Simulation summary

| compound | system | theory | remark | formation energy of the added O, relative to O2 at 0 K, uncorrected [eV] |
|---|---|---|---|---|
| a shorted capacitor of polar (Pca21) Hf0.5Zr0.5O2 (001) between W(110) electrodes | 8 cation planes thick, ordered alloy, bcc W strained to fit the film, abrupt single-domain model, polarization counted from cubic fluorite, polarized from bottom to top, with one added O atom in the top electrode, one per 79 Å², neutral cell | PBEsol on r2SCAN+rVV10 geometries | not checked against measurements | -1.44 |
| shorted metal-ferroelectric-metal structure of Pca2_1 Hf0.5Zr0.5O2(001) with Ti-terminated TiN(111) as top and bottom electrodes | 8 cation planes thick, ordered alloy, rock-salt TiN strained to fit the film, abrupt single-domain model, polarization counted from cubic fluorite, polarized from bottom to top, with one added O atom in the bottom electrode, one per 79 Å², neutral cell | LDA on r2SCAN+rVV10 geometries | not checked against measurements; an electrode reconstructed; the defect may be spread over several sites; the film became distorted at an interface | -5.09 |
| shorted metal-ferroelectric-metal structure of Pca2_1 Hf0.5Zr0.5O2(111) with Ru(0001) as top and bottom electrodes | 6 cation planes thick, ordered alloy, hcp Ru strained to fit the film, abrupt single-domain model, polarization counted from cubic fluorite, polarized from bottom to top, with one added O atom just under cation plane 6 from the bottom (by its place in the cubic fluorite), one per 45 Å², neutral cell | PBEsol on r2SCAN+rVV10 geometries | not checked against measurements; the added atom left the layer that it was put in | -3.06 |
| shorted metal-ferroelectric-metal structure of Pca2_1 Hf0.5Zr0.5O2(001) with Mo(110) as top and bottom electrodes | 8-cation-plane film, ordered cation arrangement, bcc Mo electrodes strained in-plane to match the film, sharp interfaces, single domain, P referenced to the cubic fluorite phase and pointing up, O interstitial between cation planes 4 and 5 counted from the bottom, 1 per 79 Å², charge-neutral supercell | PBEsol on r2SCAN+rVV10 geometries | not checked against measurements | 1.27 |